Calculated properties

Calculations on SnZr3Ge4 in #215 with DFT (r2SCAN) yield a calculated band gap Eg of 0.0 eV.